[ωB97M-V with measured sublimation enthalpies and rev-vdW-DF2's formation energy of the solid] reaction MoOCl4(g) + 4 SiH3CH3(g) → MoSi2(s) + 2 SiCl2(g) + CO(g) + 15/2 H2(g) + 3 CH3(g) (remark: this method missed its lab check): reaction enthalpy at 298 K = 5.19 eV
[CCSD(T)//ωB97X-D3(BJ)] gas-phase dissociation GaMe2(SH) → GaMe(SH) + CH3 (remark: not checked against measurements): bond dissociation energy at 0 K = 3.22 eV
[r2SCAN+rVV10] a free-standing (111) film of 3 cation layers cut from polar orthorhombic (Pca21) ZrO2, polar axis c, with 1 × (OH⁻ added on the positive face and H⁺ added on the negative face) per 46 Å² cell (remark: not checked against measurements): mean bond length of O bound to 2 cations (at the polarization's negative face) = 2.01 Å, mean Bader charge of O bound to 2 cations (at the polarization's negative face) = -1.28 e, mean bond length of O bound to 3 cations (at the polarization's negative face) = 2.16 Å, mean Bader charge of O bound to 3 cations (at the polarization's negative face) = -1.34 e, mean bond length of O bound to 4 cations (at the polarization's negative face) = 2.19 Å, mean Bader charge of O bound to 4 cations (at the polarization's negative face) = -1.34 e
[BEEF-vdW on rescaled rev-vdW-DF2 geometries] subsurface B_i in CuAl2(001) (θ phase, Al termination), 1.4 B atoms/nm², lowest-energy site 2.15–4.3 Å below the surface (remark: the same calculation in rev-vdW-DF2 missed its lab check on pure metals): absorption energy (B taken from gaseous BH3 minus 3/2 H2, negative if exothermic) = 0.19 eV, energy relative to B on the surface = 0.20 eV
[transition-state theory on r2SCAN+rVV10] bare Mo(110) slab, reaction PhCOOH → C7H5O2* + H* (by O-H scission; PhCOOH = benzoic acid), 1.12 nm² slab cell, gas phase at 10 Pa (remark: this method missed its lab check on sticking probabilities): Arrhenius activation energy of the reaction from the adsorbed state (250 °C) = 0.50 eV, log10 of the prefactor of the reaction from the adsorbed state in s⁻¹ (250 °C) = 12.9, log10 of the rate constant of the reaction from the adsorbed state in s⁻¹ (250 °C) = 8.1, log10 of the reverse rate constant in s⁻¹ (250 °C) = -1.8, log10 of the reaction probability per collision (250 °C) = 0.0
[transition-state theory on ωB97M-V//r2SCAN+rVV10] SiOCH model surface of methylated a-SiO2 (2.8 Si-CH3/nm², 1.4 OH/nm²), reaction OH* + BuCCH → C6H9* + H2O (BuCCH = 1-hexyne), 1.45 nm² slab cell, gas phase at 10 Pa (remark: r2SCAN+rVV10 missed its lab check on sticking probabilities; one patch of a glass that a learned potential made; the slab may have a lower form; with estimated vibrations): log10 of the net rate per site in s⁻¹, ignoring competing reactions (150 °C) = -21.7, log10 of the net rate per site in s⁻¹, ignoring competing reactions (250 °C) = -17.8, log10 of the net rate per site in s⁻¹, ignoring competing reactions (350 °C) = -15.1, log10 of the net rate per site in s⁻¹, ignoring competing reactions (450 °C) = -13.1
[rev-vdW-DF2] bare (101) surface of anatase TiO2, ordered monolayer of the alcohol C8H18O (R-OH → RO* + H*, R = octyl, H* on a surface anion) (remark: this kind of calculation missed its lab check; at one density or more, protons moved, so the layer isn't quite the equation's product): packing density with the lowest energy per molecule (out of 2.58, 3.45 and 5.17) = 5.17 molecules/nm²
[HSE06 (partly with r2SCAN force constants) + T-matrix and Boltzmann transport] cubic diamond (carbon), substitutional Sc (Sc_C), +1 charge state, 1 × 10²⁰ defects per cm³, excluding phonon scattering by free carriers (remark: the same calculation in r2SCAN missed its lab check on dopants that give free carriers; rough, as its electronic state depends on the k-points): lattice thermal conductivity at 300 K (with only the defect's mass change) = 847 W/(m K), lattice thermal conductivity at 300 K (with only the defect's force-constant change) = 651 W/(m K)
[ωB97M-V//ωB97X-D3(BJ)] gas-phase ion-pair formation e⁻ + CuCp(NH3) → CuCp⁻ + NH3⁺ + e⁻ (remark: not checked against measurements; a structure keeps a stray imaginary mode): thermochemical threshold energy at 0 K = 10.80 eV
[DD-PBE0] an O vacancy in amorphous In-Ga-Zn oxide (In:Ga:Zn = 3:1:1), 168-atom sample no. 3 (remark: a learned potential made the glass; not checked against measurements): transition level below conduction band (+2/0, between each charge's most stable site) = 0.09 eV
[LAK on r2SCAN geometries] indium gallium oxide (amorphous, 3 In per 1 Ga), In atom (bonded to 6 O at 2.11 to 2.54 Å), pristine, quenched model 4 (remark: such values missed their lab check, which had only other elements; a learned potential made the glass): quadrupole coupling C_Q of ¹¹⁵In = -226 MHz
[PBE0-D3(BJ)//ωB97X-D3(BJ)] electron-impact ion-pair formation from gas-phase FeH2(CO)2 producing FeH2(CO)⁻ and CO⁺ (remark: not checked against measurements): thermochemical threshold energy at 0 K = 13.72 eV